Calculated properties

formula; case; functional; remark; ⁶⁷Zn quadrupolar coupling constant C_Q [MHz]
amorphous InGaZnO4 cooled from the melt at 270 K/ps; "Zn atom (bonded to 3 O; to 4 O without the defect; 2.53 Å from the defect) at an O vacancy (charge 0; the missing O was bonded to 1 In, 1 Ga and 2 Zn; nearest metals Ga at 1.5 Å, In at 1.9 Å, Zn at 2.2 Å, Zn at 2.5 Å and In at 3.5 Å)"; HSE06 on r²SCAN geometries; "such values missed their lab check; a learned potential made the glass"; 50.5